Q: What does optB88-vdW//rev-vdW-DF2 give for COOH/Rh(111) (methylcyclopentadienyl precoverage 1.9 nm⁻²) (in-plane cell area 1.57 nm²) (remark: the same calculation in rev-vdW-DF2 missed its lab check on clean surfaces; the clean surface's cell may differ in width)?
A: The change in adsorption energy relative to the clean surface (positive = weaker binding) is -0.15 eV.

Q: What does rev-vdW-DF2 give for MoOCl4 on Mo(110) with 10.7 preadsorbed Si atoms per nm² (in-plane cell area 1.12 nm²) (remark: this method missed its lab check on clean surfaces; the surface itself rearranges; an adsorbed state may be short-lived; it may split as it lands; a ligand has nearly left the adsorbed molecule; the clean surface was searched harder than the layer)?
A: The change in adsorption energy relative to the clean surface (positive = weaker binding) is 3.52 eV.